According to AM05, NaLiB12C2 in Pm (remark: doubtful: it includes the strain energy of another functional's geometry) has an energy of mixing from LiB6C and NaB6C in the Amm2 structure of -0.706 meV/atom.